At the r²SCAN level, calcium cerium thorium nitride (CaCe₂ThN₄) in I4/mmm shows a volume of 16.6 Å³ per atom.
At the HSE06, on the structure from r²SCANh level, montroydite (HgO) shows an electronic permittivity in HSE06 of 4.84.